When In2O3 in the Ia-3 structure with 3.12% substitution of In by Ce (9.5×10²⁰ cm⁻³) (periodic neutral doping, 6 O neighbour shell, cell fixed at the r2SCAN lattice of the undoped host, site symmetry 2) is calculated with r2SCAN (remark: not checked against measurements; another form is close in energy, and other methods may prefer it), the average distance from Ce to its nearest neighbors is 2.288 Å, the length of the shortest bond to cerium is 2.219 Å, the largest first-shell Ce–neighbor separation is 2.347 Å, the off-site displacement of the cerium atom is 0.03 Å, the spin magnetic moment per dopant atom is 0.48 μB and the mean NN distance d_NN of the replaced atom (undoped host) is 2.189 Å.

When a loss peak (mostly the O-H stretch of hydrogen-bonded OH bonded to Si; the higher in wavenumber of 2 such) in the infrared difference spectrum (after less before, reacting groups only, field normal to the surface, 20 cm-1 line width) of the step B-O-H* + HfCl4 → B-O-HfCl3* + HCl (earlier: BCl3 binds at O-H and loses Cl as HCl, then H2O replaces the grafted group's Cl with OH, releasing HCl (twice)) on Q³ α-cristobalite SiO2(101) surface (4.9 SiOH nm⁻²) (simulation cell of 1.6 nm²) is calculated with r²SCAN+rVV10 (remark: not checked against measurements; the product may have lower forms), the loss of infrared intensity per cell, expressed as that of a single line of equal height is 32 km/mol.

When Ar solute at the Σ9(221)[1-10] STGB in bcc Mo (area per solute atom of 0.89 nm²) is calculated with r2SCAN (remark: not checked against measurements), the E_seg^FS (substitutional site in bulk Mo → most stable site on either fracture surface, negative = bound) is -8.59 eV.

We ran HSE06 on a pair made of a niobium substitutional on tin and a zinc substitutional on tin in rutile SnO2 (charge 0, spin 1/2, about Cs symmetry, nucleus: Nb with 6 O at 1.84 to 2.10 Å, part of the defect, 4.91 Å from the atom with the most spin) (remark: transition-metal guests' couplings missed their lab check) and found that its smallest-magnitude ⁹³Nb A-tensor eigenvalue is -0.15 MHz, its intermediate-magnitude principal value of the ⁹³Nb hyperfine tensor is -0.17 MHz, its ⁹³Nb HFC principal value (largest in magnitude) is 0.29 MHz and its core contribution to the ⁹³Nb Fermi contact term is 0.01 MHz.

We ran TASK on r²SCAN geometries on C-doped AlP (F-43m, 3.8×10²⁰ cm⁻³, 1.56% of Al sites substituted) (periodic dopants in the neutral charge state, lattice vectors of the r2SCAN-relaxed undoped host, spin-orbit effects omitted) (remark: not checked against measurements) and found that its C share of the CB edge is 2.1 % and its conduction-band-edge spin splitting ΔE_c (minority − majority) is 0.031 eV.

When the recoil ejection of Mg from the surface of hydroxylated MgO(111), with 13.1 bridging OH per nm² (kick along the outward normal to the Mg atom, which has 6 Mg-O bonds to the surface and lies 2.02 Å below the highest atom, 0.91 nm² cell at 0 K, one trajectory after a recoil of 22.13 eV) is calculated with r²SCAN molecular dynamics, the ΔE_pot(t = 4.12 fs) is 1.59 eV, the ΔE_pot(t = 8.49 fs) is 3.81 eV, the ΔE_pot(t = 12.36 fs) is 3.86 eV, the ΔE_pot(t = 17.23 fs) is 3.98 eV, the ΔE_pot(t = 21.49 fs) is 5.76 eV and the ΔE_pot(t = 27.23 fs) is 9.90 eV.

We ran r²SCAN + transition-state theory on missing oxygen atom in amorphous Ga-Zn oxide with an Ga-to-Zn atomic ratio of 5:1 (174-atom supercell, sample 4) (remark: a learned potential made the glass; not checked against measurements; corrected for the glass's own relaxation) and found that its activation energy E_a for diffusion of the defect with charge +2 between 100 and 400 °C is 1.70 eV.

When an iron interstitial defect in ZrSiO4 (space group #141) (in the energetically most favorable arrangement on its migration route) is calculated with r2SCAN (remark: not checked against measurements), the relaxation volume (charge state +3, electron reservoir at the VBM) is 12.2 Å³ and the relaxation volume (charge state +3, electron reservoir at the CBM) is 25.4 Å³.

When a C atom (bonded to 3 H and Al) of intact adsorbed AlMeCl2 on ruthenium (0001) bearing a complete H adlayer in the fcc positions (surface coverage 0.99 nm⁻²) is calculated with r²SCAN ΔSCF on r²SCAN+rVV10 geometries (remark: not checked against measurements), the core-level C 1s binding-energy shift (relative to C bonded to 3 H and Al in gaseous AlMeCl2, after adding the adsorbate-free surface's work function) is -2.81 eV, the initial-state part of the C 1s shift (relative to C bonded to 3 H and Al in gaseous AlMeCl2, after adding the adsorbate-free surface's work function) is -0.93 eV and the final-state (screening) part of the C 1s shift (relative to C bonded to 3 H and Al in gaseous AlMeCl2, after adding the adsorbate-free surface's work function) is -1.88 eV.

We ran r²SCAN+rVV10 on the reaction Ge-H* + SiH(NMe2)3 → Ge-SiH(NMe2)2* + HNMe2 (ligand exchange on a hydrogen-ended surface) on H-covered Ge(100)-(2×1) at 1 ML (one H per dimer atom) (surface supercell of 1.28 nm²) (remark: not checked against measurements) and found that its energy barrier measured from the adsorbed state is 0.76 eV, its transition-state energy relative to the separated reactants is 0.19 eV and its activation energy of the reverse reaction starting from the adsorbed products is 0.19 eV.

When a bilayer of boron phosphide on WSSe (S-W-Se from the bottom) in AbA Ab stacking (sites lettered from the bottom, anions in capitals, strained to a common lattice) is calculated with HSE06-D3(BJ) on r²SCAN+rVV10 geometries (remark: not checked against measurements), the potential step (top vacuum minus bottom vacuum) is 793.0 mV.

When a pair made of a gallium substitutional on germanium and a silicon substitutional on germanium in rutile GeO2 (charge +1, spin 1, about Cs symmetry, nucleus: Ga with 6 O at 1.87 to 2.10 Å, part of the defect, 2.1 Å from the atom with the most spin) is calculated with HSE06 (remark: the isotropic part lacks core polarization), the gallium-69 contact hyperfine constant is -29.8 MHz and the dipolar hyperfine coupling T(⁶⁹Ga) (A∥ = A_iso + 2T) is -0.80 MHz.

When the reaction Si-H + HBr → Si-Br + H2 of one molecule with one Si-H bond in a-SiC:H with 42 at.% H (modeled as Si40C44H60) (on average for 3 bonds taken as representative) is calculated with rev-vdW-DF2 on r²SCAN+rVV10 geometries (remark: barely checked against measurements; the glass is a bond-switching model; probably about 0.2 eV too low, to judge by coupled cluster on molecules; a higher saddle may lie on the way; at some sites it includes a lasting rearrangement of the glass), the E_TS (vs. free gas + empty glass) is 1.56 eV.

We ran B3LYP-D4/C-PCM on the first transition state for Si-O bond cleavage by F⁻ in the SiO2 cluster model Si(OSiH3)(OH)2-OSiH3 in water (4 further explicit waters, etchant at 1 mol/L, associative path; at this point: Si-F forms) and found that its distance between the central Si and the leaving O is 1.672 Å, its imaginary-mode frequency ν_i (magnitude) is 152 cm⁻¹, its internuclear distance of the nascent Si–F bond is 2.160 Å and its angle between the incoming and leaving groups at the reaction center is 176 degrees.

We ran LAK on r²SCAN geometries on an O atom (bonded to 4 Zn at 1.89 to 2.03 Å) in amorphous In-Zn oxide (In:Zn = 2:1) (defect-free, quenched sample 6) (remark: such values missed their lab check; a learned potential made the glass) and found that its ¹⁷O quadrupole coupling constant (C_Q) is 3.11 MHz.

When non-polar orthorhombic HfO2 (space group Pbcn) doped with 12.5 cat.% Ti (epitaxially strained to the (001) plane of the polar phase at -2% biaxial strain, in its own lowest-energy orientation, single Hf28Ti4O64 SQS) is calculated with LDA (remark: not checked against measurements), the short lattice constant of the pseudocubic cell is 4.838 Å, the middle pseudocubic lattice parameter is 5.053 Å and the longest edge of the pseudocubic cell is 5.624 Å.

When As-for-Si substitution at the (114)[1-10] symmetric tilt grain boundary in MoSi2 with the C11b structure (solute on the Si site 3.0 Å away from the interface plane, boundary area of 0.81 nm² per solute atom) is calculated with r2SCAN (remark: not checked against measurements), the segregation energy relative to a substitutional site in bulk MoSi2 (negative = favorable segregation) is -0.05 eV.

When the product complex of the gas-phase ligand exchange GaH(CH3)2 + AlH3 → GaH2(CH3) + AlH2(CH3) (singlet) is calculated with ωB97X-D3(BJ), the r_Ga–C (bond cleaved in the reaction) is 3.91 Å, the Mayer bond order for the gallium–carbon bond that undergoes cleavage in the reaction is 0.00, the r_Al–H (bond cleaved in the reaction) is 1.75 Å, the Mayer bond order for the aluminum–hydrogen bond that undergoes cleavage in the reaction is 0.48, the Ga-H bond distance (bond that forms during the reaction) is 1.75 Å and the Mayer bond index of the Ga-H bond that the reaction creates is 0.46.

We ran G0W0@ωB97X-D3(BJ)//ωB97X-D3(BJ) on gaseous SiH3(OMe) (name: methoxysilane) and found that its binding energy of the occupied level numbered 1 from the HOMO, degenerate sets counted once is 11.0 eV, its binding energy of the occupied level numbered 2 from the HOMO, degenerate sets counted once is 11.8 eV, its binding energy of the occupied level numbered 3 from the HOMO, degenerate sets counted once is 13.0 eV, its binding energy of the occupied level numbered 4 from the HOMO, degenerate sets counted once is 13.0 eV, its binding energy of the occupied level numbered 5 from the HOMO, degenerate sets counted once is 15.6 eV and its binding energy of the occupied level numbered 6 from the HOMO, degenerate sets counted once is 16.0 eV.

When SiH3SiH2 adsorbed on Ru/Si-terminated CsCl-type RuSi(110) precovered with 3.1 PF3 per nm² (A = 0.97 nm²) is calculated with RPBE//rev-vdW-DF2 (remark: the same calculation in rev-vdW-DF2 missed its lab check on clean surfaces; an adsorbate has partly split; a bond is so stretched that an adsorbate may be little more than its pieces; an adsorbed state may be short-lived), the ΔΔE_ads vs. clean surface (positive = weaker binding) is 0.77 eV.

When BP (space group F-43m) (in shear on (111) along [1-10], other stresses relaxed) is calculated with HSE06 on r²SCAN geometries (remark: the same calculation in r2SCAN missed its lab check), the ideal shear strength (estimated at the r2SCAN peak strain) is 32.5 GPa.

When the scission of the Si-N bond of Si(NH2)2F-NHSiH3 (a Si3N4 model cluster) by OH⁻ in aqueous solution (6 additional explicit H₂O, etchant at 1 mol L⁻¹, alternative pathway (associative) rather than the lowest found) is calculated with r²SCAN-D4/SMD//B3LYP-D4 (remark: this method missed its lab check; ωB97M-V's Si-N barriers are far below those from measured etch rates), the Gibbs free energy of activation ΔG‡ at 25 °C for the greatest climb from the reactants or any previously reached minimum is 43.6 kJ mol⁻¹.

We ran RPBE-D3//r²SCAN+rVV10 on β-Si3N4(0001) with 6.0 Si-H and 6.0 NH per nm² and adsorbed HBr (molecular adsorbate, areal density 0.67 nm⁻²) (remark: not checked against measurements; at best metastable, as a reacted form is lower in r2SCAN+rVV10) and found that its electronic adsorption energy ΔE_ads, exothermic negative is -0.36 eV.

We ran LAK on r²SCAN geometries on a Zn atom (bonded to 5 O at 1.93 to 2.29 Å) in amorphous Ga-Zn-O with Ga:Zn = 1:1 (quenched structure 5, no defects) (remark: such values missed their lab check; a learned potential made the glass; the sign means little, as η is near 1) and found that its ⁶⁷Zn quadrupole coupling constant (C_Q) is -21.9 MHz.